Relaxed structures from a DFT study of Se on P's site at the P core of the 90° Shockley partial in InP (F-43m)

They can include metastable forms and reference structures, such as a clean host or a free molecule. Learned potentials proposed many of the starting structures, and made any amorphous part.

The defect in the dipole's cell (In288P287Se, net moment 1 μB), relaxed in r2SCAN:
576
Lattice="20.4103 -20.5032 0.021 22.9027 20.5032 -0.0398 0 0 16.707" pbc="T T T"
P 11.416 -10.671 0.019
In 21.09 -9.826 0.004
P 21.13 -7.267 0.007
P 28.304 -7.261 0.007
In 8.951 -6.364 0.014
In 23.539 -6.407 0.006
In 30.702 -6.422 0.022
P 30.779 -3.86 0.015
P 37.702 -3.934 -0.011
P 8.851 -3.811 0.013
P 23.672 -3.848 0.009
In 18.921 -2.991 0.003
In 26.073 -2.972 0.005
P 19.346 -0.456 -0.003
P 26.503 -0.438 -0.008
In 8.182 0.408 0.033
In 21.746 0.436 -0.011
P 36.889 2.936 -0.006
P 22.063 2.985 -0.003
P 29.369 2.952 0.008
In 17.373 3.898 0
In 24.475 3.862 0.009
P 31.884 6.35 0.039
P 17.44 6.441 0.006
P 24.598 6.418 -0.002
In 34.309 7.249 -0.012
In 19.829 7.281 -0.001
In 27.013 7.277 0.013
P 12.646 9.793 -0.014
P 19.841 9.831 0.001
P 27.053 9.833 -0.007
In 15.04 10.626 0.03
In 22.234 10.695 -0.01
In 29.473 10.688 0.006
P 29.441 13.248 -0.019
P 22.184 13.251 -0.022
In 17.392 14.023 -0.01
In 24.587 14.106 -0.026
P 3.536 -0.44 0.062
In 31.847 3.767 0.115
P 15.007 13.173 0.079
In 14.536 0.594 0.199
In 33.182 -3.086 0.258
P 33.926 -0.61 0.85
In 12.048 0.597 1.465
P 35.992 -0.63 1.719
P 12.749 -3.719 1.929
In 12.672 -6.297 2.029
P 29.999 -0.482 2.012
In 40.87 0.449 2.035
P 11.421 3.041 2.015
In 6.754 3.898 2.031
In 13.782 3.942 2.049
In 9.064 7.284 2.031
P 20.846 16.639 2.049
In 23.232 17.51 2.043
P 22.857 20.056 2.043
P 17.63 -17.507 2.084
In 20.04 -16.646 2.091
P 19.915 -14.093 2.091
P 27.082 -14.059 2.068
In 15.031 -13.267 2.094
In 22.322 -13.24 2.091
P 15.035 -10.688 2.091
P 22.286 -10.684 2.09
P 29.448 -10.678 2.079
In 31.858 -9.897 2.089
In 10.215 -9.761 2.112
In 17.463 -9.826 2.095
In 24.686 -9.82 2.092
P 31.844 -7.359 2.092
P 17.512 -7.26 2.102
P 24.72 -7.266 2.092
P 10.23 -7.176 2.1
In 19.939 -6.409 2.098
In 27.121 -6.419 2.091
P 27.223 -3.863 2.085
P 5.224 -3.815 2.101
P 20.083 -3.849 2.107
In 36.512 -3.141 2.084
In 22.505 -2.975 2.096
In 29.619 -3.027 2.095
In 7.647 -2.912 2.139
In 15.275 -2.929 2.062
P 15.895 -0.443 2.12
P 22.878 -0.43 2.096
In 4.785 0.432 2.128
In 18.267 0.422 2.115
In 25.299 0.45 2.057
P 4.391 2.978 2.068
P 18.503 2.978 2.088
P 25.691 2.994 2.087
In 35.539 3.719 2.07
In 28.146 3.835 2.102
In 20.893 3.851 2.094
P 35.506 6.317 2.064
P 21.004 6.408 2.088
P 28.236 6.401 2.092
P 13.838 6.476 2.083
In 30.673 7.24 2.13
In 16.243 7.26 2.095
In 23.401 7.281 2.089
P 16.245 9.804 2.112
P 23.437 9.839 2.08
P 30.706 9.821 2.092
In 18.635 10.659 2.091
In 25.844 10.702 2.082
P 18.589 13.21 2.086
P 25.813 13.261 2.067
In 20.973 14.084 2.07
In 28.228 14.13 2.072
In 34.225 -6.539 2.211
P 33.027 2.873 2.239
P 7.238 -0.375 2.252
P 34.164 -4 2.383
In 32.323 0.399 2.598
P 12.312 -0.418 3.855
P 39.576 -0.437 4.04
In 37.096 0.425 3.956
In 11.642 -2.883 4.089
In 1.144 0.435 4.148
In 28.818 0.418 4.061
P 14.917 2.972 4.123
P 36.851 2.969 4.134
P 7.872 3.107 4.142
In 39.291 3.839 4.121
In 10.263 3.941 4.114
P 10.254 6.483 4.122
P 24.444 16.648 4.136
In 19.643 17.525 4.12
P 21.231 -17.518 4.177
In 23.631 -16.659 4.181
P 16.278 -14.104 4.175
P 23.508 -14.105 4.179
In 18.7 -13.247 4.177
In 25.902 -13.25 4.174
P 11.42 -10.679 4.191
P 18.677 -10.687 4.177
P 25.854 -10.698 4.178
In 28.251 -9.871 4.173
In 13.835 -9.767 4.17
In 21.092 -9.832 4.178
P 21.139 -7.273 4.179
P 28.248 -7.33 4.18
P 13.858 -7.184 4.151
In 30.66 -6.592 4.187
In 16.309 -6.367 4.186
In 23.544 -6.405 4.177
In 9.031 -6.234 4.191
P 30.635 -4.069 4.165
P 37.709 -3.906 4.182
P 16.423 -3.804 4.196
P 23.682 -3.848 4.177
P 9.065 -3.63 4.197
In 3.943 -2.989 4.18
In 18.888 -2.97 4.19
In 26.087 -2.988 4.171
P 3.545 -0.447 4.173
P 26.428 -0.438 4.157
In 14.707 0.4 4.197
In 21.748 0.438 4.211
P 29.353 2.943 4.195
P 22.077 2.988 4.18
In 17.306 3.827 4.167
In 24.491 3.865 4.173
P 31.879 6.349 4.236
P 17.407 6.385 4.18
P 24.611 6.426 4.174
In 19.8 7.247 4.175
In 34.309 7.238 4.157
In 12.651 7.29 4.171
In 27.028 7.291 4.174
P 12.64 9.829 4.176
P 19.829 9.802 4.174
P 27.079 9.857 4.167
In 15.049 10.611 4.206
In 22.222 10.676 4.169
In 29.501 10.738 4.17
P 22.178 13.233 4.157
P 29.509 13.317 4.155
In 17.395 14.042 4.177
In 24.578 14.094 4.153
P 19.329 -0.436 4.254
In 31.848 3.767 4.321
P 15.029 13.15 4.25
In 8.359 0.59 4.381
In 32.924 -3.128 4.463
P 32.247 -0.636 5.096
In 10.842 0.59 5.655
P 30.183 -0.631 5.964
P 36.146 -0.502 6.098
In 40.826 0.432 6.134
In 29.589 -3.127 6.243
P 11.427 3.039 6.178
In 13.817 3.859 6.226
In 28.124 3.855 6.245
P 13.831 6.415 6.242
P 35.56 6.405 6.245
In 9.065 7.279 6.224
P 25.803 13.245 6.241
In 20.973 14.093 6.24
In 28.218 14.107 6.237
P 20.841 16.652 6.211
In 23.227 17.523 6.219
P 22.856 20.073 6.187
P 17.604 -17.518 6.251
In 20.022 -16.66 6.261
P 19.904 -14.103 6.267
P 27.081 -14.064 6.277
In 15.076 -13.221 6.263
In 22.313 -13.25 6.268
P 15.054 -10.655 6.254
P 22.278 -10.691 6.269
P 29.449 -10.678 6.265
In 31.853 -9.876 6.291
In 10.218 -9.763 6.276
In 17.482 -9.813 6.264
In 24.678 -9.828 6.263
P 17.53 -7.255 6.259
P 24.708 -7.274 6.269
P 31.844 -7.336 6.3
P 10.23 -7.178 6.276
In 19.955 -6.405 6.266
In 27.112 -6.449 6.271
In 12.671 -6.299 6.263
P 27.193 -3.894 6.27
P 5.204 -3.845 6.26
P 20.104 -3.85 6.263
P 12.737 -3.716 6.271
In 36.512 -3.052 6.252
In 22.527 -2.979 6.269
In 7.614 -2.919 6.263
In 15.242 -2.913 6.306
P 6.992 -0.433 6.315
P 22.942 -0.438 6.279
In 4.626 0.426 6.296
In 18.098 0.432 6.325
In 25.348 0.457 6.268
P 4.381 2.983 6.257
P 18.475 2.976 6.264
P 25.685 3.004 6.267
In 20.877 3.843 6.259
In 35.641 3.844 6.263
In 6.755 3.889 6.258
P 20.995 6.402 6.264
P 28.232 6.415 6.267
In 16.227 7.24 6.269
In 23.396 7.272 6.258
In 30.662 7.273 6.293
P 16.243 9.787 6.289
P 23.432 9.83 6.257
P 30.701 9.843 6.265
In 18.633 10.645 6.261
In 25.841 10.687 6.253
P 18.597 13.196 6.254
In 34.239 -6.536 6.352
P 15.641 -0.376 6.425
P 33.221 2.936 6.412
P 34.197 -3.993 6.451
In 33.861 0.453 6.763
P 10.571 -0.435 8.03
In 37.371 0.398 8.142
In 29.13 0.411 8.225
In 25.895 -13.199 8.349
In 13.847 -9.796 8.35
P 13.894 -7.228 8.327
P 37.706 -3.936 8.324
P 16.482 -3.842 8.349
In 11.268 -2.902 8.261
P 39.757 -0.455 8.266
P 26.642 -0.438 8.276
In 1.112 0.428 8.35
In 21.758 0.437 8.344
P 36.887 2.934 8.326
P 7.93 2.983 8.324
P 29.406 2.962 8.304
P 14.995 3.107 8.34
In 10.29 3.896 8.278
In 24.47 3.867 8.341
In 39.299 3.854 8.313
P 10.251 6.443 8.305
In 12.652 7.251 8.33
In 27.014 7.274 8.35
In 34.317 7.259 8.337
P 12.644 9.794 8.345
P 27.053 9.831 8.349
In 22.233 10.697 8.343
P 29.441 13.248 8.336
P 22.183 13.253 8.333
In 17.394 14.02 8.337
In 24.587 14.108 8.328
P 24.457 16.663 8.309
In 19.647 17.492 8.306
P 21.218 -17.521 8.353
In 23.615 -16.656 8.36
P 16.284 -14.09 8.355
P 23.511 -14.097 8.357
In 18.705 -13.236 8.358
P 11.419 -10.663 8.37
P 18.677 -10.675 8.358
P 25.873 -10.65 8.353
In 21.093 -9.822 8.358
In 28.278 -9.816 8.351
P 21.139 -7.262 8.36
P 28.305 -7.261 8.362
In 8.951 -6.364 8.367
In 16.336 -6.395 8.352
In 23.549 -6.4 8.361
In 30.708 -6.431 8.381
P 30.788 -3.864 8.366
P 8.85 -3.811 8.367
P 23.698 -3.838 8.36
In 3.966 -2.977 8.355
In 18.927 -2.987 8.358
In 26.11 -2.971 8.36
P 19.355 -0.453 8.354
P 3.535 -0.44 8.417
In 8.182 0.408 8.388
P 22.061 2.988 8.352
In 31.882 3.795 8.445
In 17.37 3.902 8.355
P 17.437 6.444 8.361
P 24.597 6.421 8.354
P 31.889 6.368 8.375
In 19.825 7.285 8.352
P 19.84 9.834 8.355
In 15.043 10.614 8.376
In 29.473 10.688 8.356
P 15.013 13.158 8.419
In 33.198 -3.099 8.607
In 14.532 0.596 8.556
P 33.964 -0.626 9.169
In 12.045 0.598 9.822
P 36.018 -0.641 10.058
P 12.75 -3.718 10.282
In 28.09 3.855 10.313
P 17.625 -17.507 10.434
In 20.037 -16.647 10.443
P 19.915 -14.093 10.444
P 27.081 -14.057 10.422
In 15.041 -13.26 10.446
In 22.322 -13.238 10.445
P 15.04 -10.682 10.444
P 22.289 -10.681 10.444
P 29.446 -10.676 10.436
In 31.854 -9.891 10.447
In 17.469 -9.821 10.448
In 24.689 -9.817 10.446
P 24.727 -7.261 10.447
In 27.128 -6.413 10.448
In 12.673 -6.295 10.382
P 27.247 -3.852 10.448
In 36.531 -3.153 10.427
In 22.524 -2.972 10.443
In 15.276 -2.928 10.415
P 30.098 -0.483 10.388
P 22.942 -0.429 10.424
In 25.388 0.425 10.356
In 40.855 0.447 10.381
P 4.39 2.978 10.422
P 11.419 3.041 10.37
P 18.501 2.982 10.442
P 25.682 2.982 10.428
In 35.57 3.731 10.412
In 6.753 3.899 10.385
In 13.781 3.943 10.404
In 20.891 3.856 10.445
P 35.517 6.326 10.413
P 21 6.412 10.442
P 28.246 6.399 10.442
P 13.837 6.476 10.438
In 9.063 7.285 10.386
In 16.241 7.262 10.45
In 23.395 7.285 10.439
P 23.434 9.842 10.435
P 30.707 9.821 10.445
In 18.632 10.662 10.444
In 25.843 10.702 10.434
P 18.585 13.213 10.439
P 25.812 13.261 10.422
In 20.969 14.087 10.423
In 28.228 14.129 10.427
P 20.841 16.642 10.4
In 23.227 17.512 10.396
P 22.847 20.058 10.393
In 10.218 -9.759 10.463
P 31.84 -7.353 10.458
P 17.519 -7.255 10.455
P 10.231 -7.175 10.453
In 19.946 -6.405 10.45
P 5.223 -3.815 10.456
P 20.099 -3.844 10.457
In 29.657 -3.037 10.467
In 7.645 -2.912 10.493
P 15.896 -0.441 10.473
In 4.784 0.433 10.482
In 18.267 0.425 10.466
In 30.688 7.243 10.465
P 16.243 9.806 10.467
In 34.234 -6.567 10.552
P 7.237 -0.375 10.607
P 33.062 2.881 10.56
P 34.197 -4.039 10.704
In 32.469 0.386 10.97
P 12.313 -0.419 12.21
In 37.086 0.415 12.316
In 11.642 -2.884 12.442
P 39.572 -0.438 12.394
P 21.229 -17.518 12.53
In 23.629 -16.657 12.535
P 16.278 -14.107 12.529
P 23.509 -14.103 12.533
In 18.7 -13.248 12.531
In 25.903 -13.244 12.528
P 11.426 -10.668 12.545
P 18.678 -10.688 12.531
P 25.858 -10.692 12.532
In 28.255 -9.858 12.529
In 13.842 -9.76 12.523
In 21.093 -9.832 12.532
P 21.14 -7.274 12.533
P 28.256 -7.315 12.538
P 13.861 -7.179 12.504
In 16.312 -6.363 12.538
In 23.546 -6.407 12.534
In 9.03 -6.235 12.545
P 23.684 -3.851 12.532
P 37.707 -3.907 12.541
P 16.427 -3.801 12.546
In 3.939 -2.988 12.534
In 18.894 -2.967 12.536
In 26.092 -3.004 12.539
P 3.539 -0.446 12.525
P 26.422 -0.448 12.51
In 28.862 0.21 12.493
In 1.136 0.435 12.499
In 14.708 0.4 12.55
In 21.775 0.434 12.536
Se 29.379 2.944 12.549
P 14.918 2.972 12.477
P 22.081 2.986 12.526
P 36.85 2.963 12.489
P 7.872 3.107 12.496
In 17.305 3.83 12.522
In 39.29 3.835 12.476
In 10.262 3.942 12.469
In 24.49 3.866 12.522
P 17.405 6.388 12.536
P 24.607 6.424 12.522
P 10.254 6.484 12.476
In 12.65 7.291 12.526
In 19.797 7.25 12.53
In 27.019 7.286 12.521
In 34.336 7.256 12.511
P 12.639 9.83 12.53
P 19.825 9.805 12.529
P 27.079 9.85 12.516
In 22.218 10.679 12.523
In 29.502 10.734 12.525
P 22.174 13.235 12.511
P 29.509 13.313 12.508
In 17.392 14.042 12.532
In 24.574 14.095 12.507
P 24.439 16.649 12.489
In 19.639 17.525 12.475
In 30.662 -6.546 12.55
P 30.677 -4.024 12.554
P 9.064 -3.631 12.551
P 19.349 -0.435 12.593
P 31.891 6.382 12.591
In 15.049 10.613 12.564
P 15.026 13.15 12.61
In 8.359 0.59 12.735
In 32.065 3.834 12.686
In 33.007 -3.1 12.767
P 32.396 -0.659 13.317
In 10.842 0.59 14.008
P 30.223 -0.539 14.475
P 36.198 -0.503 14.491
In 40.819 0.43 14.491
P 11.428 3.039 14.531
P 22.851 20.073 14.541
P 17.601 -17.519 14.608
In 20.02 -16.661 14.616
P 19.904 -14.103 14.622
P 27.082 -14.063 14.63
In 15.077 -13.222 14.618
In 22.314 -13.248 14.622
P 15.053 -10.656 14.608
P 22.281 -10.689 14.623
P 29.45 -10.675 14.618
In 31.852 -9.868 14.643
In 10.219 -9.763 14.635
In 17.481 -9.815 14.617
In 24.681 -9.822 14.617
P 17.527 -7.256 14.612
P 24.715 -7.267 14.625
P 10.23 -7.179 14.63
In 19.951 -6.407 14.619
In 27.118 -6.426 14.628
In 12.671 -6.299 14.617
P 20.096 -3.852 14.614
P 27.219 -3.872 14.638
P 5.203 -3.845 14.612
P 12.738 -3.716 14.623
In 36.515 -3.056 14.62
In 22.519 -2.984 14.621
In 29.607 -3.023 14.615
In 7.613 -2.92 14.616
P 22.923 -0.442 14.623
In 4.625 0.426 14.647
In 25.329 0.438 14.635
P 4.381 2.984 14.609
P 18.479 2.974 14.614
P 25.672 2.992 14.617
In 20.882 3.839 14.611
In 35.659 3.837 14.632
In 6.754 3.89 14.611
In 13.817 3.858 14.58
P 13.832 6.414 14.595
P 20.996 6.399 14.615
P 28.233 6.432 14.616
P 35.561 6.4 14.603
In 16.227 7.244 14.627
In 9.065 7.282 14.577
In 23.395 7.27 14.614
P 16.241 9.792 14.65
P 23.432 9.828 14.608
P 30.702 9.84 14.621
In 18.631 10.648 14.617
In 25.841 10.685 14.604
P 18.593 13.198 14.611
P 25.803 13.243 14.592
In 20.969 14.095 14.596
In 28.217 14.106 14.59
P 20.836 16.653 14.569
In 23.223 17.524 14.574
P 31.845 -7.329 14.653
In 34.237 -6.523 14.713
In 15.244 -2.913 14.657
P 6.991 -0.433 14.667
In 18.108 0.429 14.667
In 28.067 3.897 14.744
In 30.674 7.27 14.673
P 34.196 -3.985 14.811
P 15.649 -0.376 14.774
P 33.239 2.917 14.806
In 33.88 0.407 15.076
P 10.571 -0.436 16.383
In 37.387 0.404 16.533
In 11.269 -2.902 16.614
P 39.768 -0.455 16.636
In 28.971 0.399 16.56
In 10.29 3.896 16.631
P 21.218 -17.521 16.706
In 23.615 -16.657 16.713
P 16.282 -14.09 16.712
P 23.511 -14.098 16.71
In 18.704 -13.238 16.712
In 25.895 -13.199 16.702
P 18.674 -10.678 16.712
P 25.873 -10.65 16.707
In 13.843 -9.801 16.704
In 28.277 -9.815 16.703
P 13.891 -7.232 16.681
In 16.332 -6.398 16.705
P 16.477 -3.845 16.702
In 3.966 -2.977 16.708
In 1.113 0.428 16.702
P 7.931 2.983 16.676
P 14.998 3.105 16.692
In 39.3 3.855 16.674
P 10.252 6.443 16.657
In 12.653 7.251 16.682
P 24.458 16.661 16.66
In 19.645 17.491 16.669
